Task: estimate the r2SCAN result for a neutral Sc vacancy (site 3 of 3) in Sc3GaAlN5 (space group Cm) (30-atom cell, from the pure elements).
Answer: formation energy E_f 9.62 eV

Task: estimate the PBEsol result for a neutral Zr-on-Hf antisite in HfZr3Nb2N6 (space group P-6m2) (48-atom cell, from the pure elements).
Answer: formation energy E_f -0.02 eV